WC gives VRh3 [Pm-3m] (+0.8% biaxial strain in the (111) plane) a density of states N(E) averaged over approximately E_F ± 0.2 eV of 0.615 states/eV per atom and an average Fermi velocity of 4.741 10⁵ m/s. HSE06 hybrid DFT predicts that AsTe [Fm-3m, no. 225] has a density of states N(E) averaged over approximately E_F ± 0.2 eV of 0.460 states/eV per atom and an average Fermi velocity of 16.71 10⁵ m/s. DFT (PBEsol) predicts that Al3CoCu3Pt [P4mm, no. 99] (constrained to the CoPtNi3Al3 lattice) has a density of states N(E) averaged over approximately E_F ± 0.2 eV of 0.316 states/eV per atom, a spin polarization ratio near the Fermi energy of 8.61 %, a Hill-averaged shear modulus G_H of 69.18 GPa, a Young's modulus (Voigt–Reuss–Hill average) of 187.3 GPa, a single-crystal elastic constant C11 of 271.8 GPa and a single-crystal elastic constant C12 of 170.4 GPa. WC gives Ag3Nb [Pm-3m, no. 221] a density of states N(E) averaged over approximately E_F ± 0.2 eV of 2.161 states/eV per atom and an average Fermi velocity of 1.849 10⁵ m/s. HSE06 hybrid DFT gives Co3Pt5 [P4/mmm, no. 123] a density of states N(E) averaged over approximately E_F ± 0.2 eV of 0.356 states/eV per atom, a spin polarization ratio near the Fermi energy of -27.45 % and a largest on-site spin moment of 2.403 Bohr magnetons. r2SCAN meta-GGA predicts that Si4TaVZr2 [Pmmm, no. 47] (under 12 GPa pressure) has a density of states N(E) averaged over approximately E_F ± 0.2 eV of 0.409 states/eV per atom. rVV10 gives 1T-SiTe2 [P-3m1] a density of states N(E) averaged over approximately E_F ± 0.2 eV of 0.527 states/eV per atom and an average Fermi velocity of 4.980 10⁵ m/s. rSCAN predicts that rutile niobium dioxide has a density of states N(E) averaged over approximately E_F ± 0.2 eV of 0.476 states/eV per atom. r2SCAN meta-GGA predicts that Cu3Ni5 [Cmmm, no. 65] has a density of states N(E) averaged over approximately E_F ± 0.2 eV of 0.868 states/eV per atom, a spin polarization ratio near the Fermi energy of -62.81 % and a largest on-site spin moment of 0.678 Bohr magnetons. vdW-DF-cx predicts that Y2CoTiO6 [R-3] has a density of states N(E) averaged over approximately E_F ± 0.2 eV of 0.312 states/eV per atom, a spin polarization ratio near the Fermi energy of 99.59 % and a largest on-site spin moment of 0.860 Bohr magnetons. DFT (PBEsol) gives CoNiP [P4/nmm, no. 129] ((100) in-plane biaxial strain of +3%) (remark: doubtful: the average over energy may be far from the value at the Fermi level itself, and can even change the other way) a density of states N(E) averaged over approximately E_F ± 0.2 eV of 0.246 states/eV per atom. TPSS predicts that Cl6CuNi [R-3, no. 148] has a density of states N(E) averaged over approximately E_F ± 0.2 eV of 1.002 states/eV per atom. r2SCAN+SOC gives ThCr2Si2-type Co2P2Sm (+1.6% [001] uniaxial strain, lateral dimensions fixed) a density of states N(E) averaged over approximately E_F ± 0.2 eV of 1.112 states/eV per atom, a largest on-site spin moment of 5.203 Bohr magnetons and a magnitude of the largest atomic orbital magnetic moment of 0.539 Bohr magnetons. DFT (PBEsol) gives FeGaIn [Pmmm, no. 47] a density of states N(E) averaged over approximately E_F ± 0.2 eV of 0.741 states/eV per atom, an average Fermi velocity of 3.966 10⁵ m/s and a largest on-site spin moment of 0.117 Bohr magnetons. r2SCAN meta-GGA gives SrReTeO6 [P312] a density of states N(E) averaged over approximately E_F ± 0.2 eV of 0.402 states/eV per atom, a spin polarization ratio near the Fermi energy of 100 % and a largest on-site spin moment of 0.686 Bohr magnetons. HSE06 hybrid DFT gives Ag2Al2CoCuTi2 [P-4m2, no. 115] (constrained to the Ti2Rh2CoCuAl2 lattice) a density of states N(E) averaged over approximately E_F ± 0.2 eV of 0.373 states/eV per atom. DFT (PBEsol) gives NbTiZn4 [F-43m, no. 216] a density of states N(E) averaged over approximately E_F ± 0.2 eV of 1.109 states/eV per atom. MS-PBEl gives Mn2Ni4PdPt [Pmmm, no. 47] ((001) in-plane biaxial strain of +2.25%) a density of states N(E) averaged over approximately E_F ± 0.2 eV of 0.554 states/eV per atom, a spin polarization ratio near the Fermi energy of -16.43 % and a largest on-site spin moment of 3.765 Bohr magnetons. HSE06+D3(BJ) gives Hf2S5TaTe [P3m1, no. 156] ((0001) in-plane biaxial strain of +0.8%) a density of states N(E) averaged over approximately E_F ± 0.2 eV of 0.288 states/eV per atom. r2SCAN meta-GGA predicts that Al2NiY [Cmcm, no. 63] has a density of states N(E) averaged over approximately E_F ± 0.2 eV of 0.403 states/eV per atom. r2SCAN-L gives MoNb6Pd [Cmmm, no. 65] (under 12 GPa pressure) a density of states N(E) averaged over approximately E_F ± 0.2 eV of 0.766 states/eV per atom. DFT-LDA gives A15 CoV3 (ε_[110] = +3%, uniaxial) (remark: doubtful: the average over energy may be far from the value at the Fermi level itself, and can even change the other way) a density of states N(E) averaged over approximately E_F ± 0.2 eV of 0.861 states/eV per atom. r2SCAN meta-GGA predicts that Ga4As3Sb [R3m] (on the lattice of In4As3Sb) has a density of states N(E) averaged over approximately E_F ± 0.2 eV of 0.039 states/eV per atom. DFT-LDA gives AgCu7 [Fm-3m, no. 225] (constrained to the Pd7Ag lattice) a density of states N(E) averaged over approximately E_F ± 0.2 eV of 0.336 states/eV per atom, a single-crystal elastic constant C11 of 66.91 GPa and a single-crystal elastic constant C12 of 38.24 GPa.